DFT results

* Sn on Ga's site near the interface of amorphous HfO2 on amorphous InGa3Zn2O8, 1.4 Å into the amorphous InGa3Zn2O8 from interface 1, at a site bonded to 5 O, Fermi level at the VBM of amorphous InGa3Zn2O8, against grey Sn and α-Ga: HSE06 (remark: one site in one model; includes a wider rearrangement of the stack; a lower state of another sort isn't counted; not converged with the cell's size; a hybrid's energy for a metal is a doubtful reference; not checked against measurements) formation energy of the +1 charge state -1.91 eV
* H_O (one H in an O vacancy) in amorphous In₂O₃, modelled in 150-atom cells, mean over sites, Fermi level at the conduction band minimum, against ½O₂ and ½H₂: HSE06 (relaxed in HSE06) (remark: a learned potential made the glass; not checked against measurements) energy required to form the defect in charge state +1 2.30 eV
* an O vacancy near the interface of orthorhombic Hf0.5Zr0.5O2(100) on amorphous Al2O3, 1.0 Å into the amorphous Al2O3 from interface 2, at a site bonded to 2 Al + 1 Zr, Fermi level at the VBM of orthorhombic Hf0.5Zr0.5O2, against O2 molecules: HSE06 (remark: one site in one model; not checked against measurements) formation energy of the +1 charge state 2.58 eV, formation energy of the 0 charge state 6.35 eV
* SiFN(CH₃)₂/C54-TiSi₂(131) (Si/Ti-terminated, axis convention a < b < c): optB88-vdW//rev-vdW-DF2 (remark: the same calculation in rev-vdW-DF2 missed its lab check) formation energy with gas-phase CH₄, NH₃, SiH₄, HF and H₂ molecules as reference -1.66 eV
* hydrogen adatom on C₆H₆-precovered molybdenum (321) (1.8 × 10¹⁴ C₆H₆ per cm²), A = 1.67 nm²: r2SCAN+rVV10//rev-vdW-DF2 (remark: the same calculation in rev-vdW-DF2 missed its lab check on clean surfaces) formation energy w.r.t. H₂ gas -0.83 eV
* V_O near the interface of amorphous Al₂O₃ deposited on monolayer MoS₂, molecular O₂ reference state, Fermi level at E_v of the MoS₂ monolayer, site bonded to 3 Al lying 2.8 Å into amorphous Al₂O₃ from interface 2: HISS (remark: one site in one model; includes a wider rearrangement of the stack; not checked against measurements) formation energy of the +1 charge state 3.85 eV
* AlH adsorbed on Al-terminated NiAl(100): r2SCAN+rVV10//rev-vdW-DF2 (remark: the same calculation in rev-vdW-DF2 missed its lab check) formation energy relative to Al(s) and H₂(g) -0.74 eV
* adsorbed H atom on the mixed Al–Rh termination of RhAl(110) in the presence of preadsorbed I (4.9 atoms nm⁻²), A = 1.01 nm²: RPBE//rev-vdW-DF2 (remark: the same calculation in rev-vdW-DF2 missed its lab check on clean surfaces) formation energy w.r.t. H₂ gas -0.20 eV, ΔE_ads relative to the clean surface (positive = weaker adsorption) 0.16 eV
* CH₃CHI on F-precovered Ru(0001) (11.8 F/nm²), A = 1.02 nm²: optB88-vdW//rev-vdW-DF2 (remark: the same calculation in rev-vdW-DF2 missed its lab check on clean surfaces) formation energy referenced to gas-phase CH₄, HI and H₂ 1.42 eV, ΔE_ads relative to the clean surface (positive = weaker adsorption) -0.58 eV
* interstitial-type O defect near the boundary of non-crystalline HfO₂ on non-crystalline InGaZnO₄, 6.9 Å into the amorphous InGaZnO4 from interface 2, bonded to 1 In + 1 O + 1 Zn at charge 0, bonded to 1 Ga + 3 Zn at charge -2, Fermi level at the VBM of amorphous InGaZnO4, against O2 molecules: HSE06 (remark: one site in one model; includes a wider rearrangement of the stack; not checked against measurements) formation energy of the -1 charge state 3.37 eV
* COOH adsorbed at Ir(111) with 2.5 nm⁻² of pre-adsorbed Me-amd, 1.61 nm² cell, Me-amd: N,N'-dimethylacetamidinate: r2SCAN+rVV10//rev-vdW-DF2 (remark: the same calculation in rev-vdW-DF2 missed its lab check on clean surfaces) formation energy referenced to gas-phase H₂O, CH₄ and H₂ 1.19 eV
* interstitial-type O defect near the boundary of non-crystalline Al₂O₃ on non-crystalline InGa₃Zn₂O₈, depth of 0.2 Å in amorphous InGa₃Zn₂O₈ from interface 1, 1 O neighbor(s) in charge state +2, 2 Ga and 2 Zn neighbor(s) in charge state -2, E_F = E_VBM of a-InGa₃Zn₂O₈, referenced to molecular O₂: HSE06 (remark: one site in one model; includes a wider rearrangement of the stack; not checked against measurements) formation energy of the +2 charge state -1.73 eV, formation energy of the +1 charge state -0.57 eV
* Si vacancy near the SiO₂/relaxed Si₀.₅Ge₀.₅(001) interface, 4.9 Å from interface 2 toward the Si₀.₅Ge₀.₅ interior, site neighbours 2 Ge + 2 Si, Fermi level at the valence-band edge of Si₀.₅Ge₀.₅, relative to elemental Si: HISS (remark: one site in one model; a nearby site is lower; a lower state of another sort isn't counted; not checked against measurements) formation energy of the -1 charge state 4.14 eV
* interstitial O near the interface of amorphous ZrO2 on amorphous Al2O3, 0.9 Å into the amorphous Al2O3 from interface 1, bonded to 2 Al + 1 Zr at charge +2, bonded to 3 Al at charge -2, Fermi level at the VBM of amorphous ZrO2, against O2 molecules: HISS (remark: one site in one model; the defect moves or rebonds away from this site; not checked against measurements) formation energy of the +2 charge state -3.29 eV, formation energy of the 0 charge state 0.05 eV
* B on Si's site near the interface of SiO2 on Si3N4, 0.8 Å into the amorphous SiO2 from interface 2, at a site bonded to 1 N + 3 O, Fermi level at the VBM of amorphous Si3N4, against α-rhombohedral B and Si: HISS (remark: one site in one model; not checked against measurements) formation energy of the +1 charge state 3.71 eV, formation energy of the 0 charge state 3.45 eV, formation energy of the -1 charge state 4.23 eV
* SiHI2 adsorbed on Si-terminated Mo3Si(110) precovered with 14.8 F per nm², 1.35 nm² cell: optB88-vdW//rev-vdW-DF2 (remark: the same calculation in rev-vdW-DF2 missed its lab check on clean surfaces; the surface itself rearranges; the layer rearranges into a higher form than its reference, and a lower one may exist; the layer has a lower arrangement that the search missed; may include a further rebuilding of the surface) formation energy referenced to gas-phase HI, SiH₄ and H₂ -1.69 eV